DFT results

PBEsol ΔSCF on r2SCAN+rVV10 geometries gives a Sr atom (bonded to 10 C, and to 3 O of the surface) of intact adsorbed SrCp2 on α-cristobalite SiO2(101) surface with 4.9 single silanol groups per nm² (adsorbed at a surface density of 0.61 × 10¹⁴ per cm²) (remark: its lab check passed, but had no case like this; its calibration, in a metal, may not carry over) a Sr 3d5/2 binding energy (referenced to the vacuum level of the adsorbate-free surface, calibrated to one measured line) of 138.32 eV.